- diamond cubic Si, Zn-Sb pair (ZnSi–SbSi), charge state -1: r2SCAN (remark: such values missed their lab check; one k-point can split like atoms by about 0.3 eV; the frozen core may make Si's shifts 10 to 20% too large) Si 2p binding-energy shift from the defect-free crystal in the initial-state approximation (average of 3 atoms 2.9 Å from the defect center) -0.97 eV, Si 2p binding-energy shift from the defect-free crystal in the initial-state approximation (average of 3 atoms 3.2 Å from the defect center) -0.04 eV, Si 2p binding-energy shift from the defect-free crystal in the initial-state approximation (average of 6 atoms 4.0 Å from the defect center) -0.37 eV, Si 2p binding-energy shift from the defect-free crystal in the initial-state approximation (average of 3 atoms 4.7 Å from the defect center) -0.42 eV
- 4H-SiC in P63mc, No. 186, interstitial Ru (Ru_i), 4H polytype, charge state +2: r2SCAN (remark: such values missed their lab check; the frozen core may make Si's shifts 10 to 20% too large) Si 2p binding-energy shift from the defect-free crystal in the initial-state approximation (average of 3 atoms 2.2 Å from the defect center) 1.54 eV, Si 2p binding-energy shift from the defect-free crystal in the initial-state approximation (average of 3 atoms 2.6 Å from the defect center) 1.03 eV, Si 2p binding-energy shift from the defect-free crystal in the initial-state approximation (average of 3 atoms 3.6 Å from the defect center) 0.73 eV